Calculations on Na_Nb in a-Ni60Nb40 (mean over sites) with RPBE on r2SCAN geometries (remark: not checked against measurements; a learned potential made the glass; only 1 site gave a value; sites were chosen for an easy hop of the host's atom) yield an attractive interaction energy with a neighbouring Nb vacancy (negative if repulsive) of -0.01 eV and a vacancy exchange barrier with a neighboring Nb vacancy of 0.21 eV.